Simulation summary

ScZrTaO6 (P42nm) by HSE06 -> formation energy -3.40 eV per atom
Cs2K2ZnBiSb (R3m) by HSE06 -> formation energy -0.46 eV per atom
Cd6S2SeTe3 (Cm), neutral Se-on-S antisite defect (SeS) (site 2 of 2), 36-atom cell, from the pure elements by LDA (remark: doubtful: it includes the strain energy of another functional's geometry) -> formation energy 0.15 eV
rhombohedral BaCeO3 (R-3c), (11-20) surface, 9.4 Å film by HSE06 -> VBM depth below vacuum 5.93 eV
tetradymite-type Bi2Te2Se, As atom occupying a Bi lattice site (AsBi), 1 in 14 by LDA (remark: doubtful: it includes the strain energy of another functional's geometry) -> substitution energy E_sub 0.68 eV
ordered BaGa0.5Al0.5 (R3m), neutral Ga-on-Al antisite defect (GaAl), 28-atom cell by r2SCAN -> average DOS within approximately ±0.4 eV of the Fermi level 0.750 states/eV per atom
LaY2B6 (R-3m) by PBEsol -> aggregate compressional wave velocity V_P 7.148 km/s, S-wave velocity of the polycrystalline material 4.396 km/s, Debye temperature (elastic) 623.0 K
UO3 (P212121), (100) surface, 13.0 Å film by r2SCAN -> conduction band minimum below the vacuum level 5.20 eV